DFT results

YAgTe2 (R3m) by PET-OMat-S (machine-learned potential) => bulk modulus 12 GPa
MoZr2CN (C2) by PBEsol => bulk modulus 238 GPa
ScNa2AsS4 (P2/m) by HSE06 => bulk modulus 55 GPa
PtTiSi (Pnma) by r2SCAN => bulk modulus 204 GPa
AgNa3K4O4 (I-42m) by MACE-MPA-0 (machine-learned potential) => bulk modulus 36 GPa
ordered In0.5Al1.5NAs (P3m1) by PBEsol => bulk modulus 97 GPa
Au2PdTi (Pmmn) by MACE-MPA-0 (machine-learned potential) => bulk modulus 163 GPa
GaAl3GeAs2Se (Cm) by PBEsol => bulk modulus 65 GPa
Pt2Cu5Ni (I4/mmm) by EAM (force field) => bulk modulus 172 GPa
Hg3STe2 (Cmc21) by PBEsol => bulk modulus 47 GPa
Ir2CaC2 (Fddd) by PBEsol => bulk modulus 206 GPa
Zn2TaSi (P4/mmm) by PBEsol => bulk modulus 149 GPa
TiCu2Sb (P4/mmm) by PBEsol => bulk modulus 134 GPa
RhNaRb2F6 (Fm-3m) by PET-OMAD-S (machine-learned potential) => bulk modulus 42 GPa
GaNi2Ca (P6_3/mmc) by PET-OMat-S (machine-learned potential) => bulk modulus 63 GPa
BiInK2IBr5 (P1) by PET-OMat-S (machine-learned potential) => bulk modulus 12 GPa
InGaB2N4 (I-42m) by PET-OMAD-S (machine-learned potential) => bulk modulus 232 GPa
Pb2SeBr2 (R-3m) by rVV10 => bulk modulus 25 GPa
V3Hg (Pm-3n) by SevenNet-0 (machine-learned potential) => bulk modulus 165 GPa
ZnAgSr2 (P4/mmm) by MACE-MPA-0 (machine-learned potential) => bulk modulus 25 GPa
ordered Mg0.5Zn0.5RhN (P4/mmm) by PET-OMAD-S (machine-learned potential) => bulk modulus 178 GPa
ordered Zr0.25Ti0.75TaSi (Amm2) by PET-OMAD-S (machine-learned potential) => bulk modulus 155 GPa
Co3Ag2Cu (C2/m) by EAM (force field) => bulk modulus 144 GPa
ordered BeSe0.5Te0.5 (I-42d) by PBEsol => bulk modulus 69 GPa
Cr2Ti2C3 (C2/m) by MACE-MPA-0 (machine-learned potential) => bulk modulus 191 GPa
W3S5Se (P3m1) by GFN1-xTB (tight binding) (remark: doubtful: it relaxed to a cell whose proportions differ from the given one's by over 8%) => bulk modulus 61 GPa
Ir3MoTi4 (I4/mmm) by PBEsol => bulk modulus 237 GPa
CuNiLa2C (P4/mmm) by PET-OMat-S (machine-learned potential) => bulk modulus 86 GPa
CoTi6Se2 (P-62m) by MACE-MPA-0 (machine-learned potential) => bulk modulus 133 GPa
CuAlTi2 (P4/mmm) by MACE-MPA-0 (machine-learned potential) (remark: doubtful: the cell is unstable against strain in DFT) => bulk modulus 117 GPa
BaSrNBr (R3m) by PBEsol => bulk modulus 46 GPa
NbV5Ir2 (P-4m2) by PBEsol => bulk modulus 253 GPa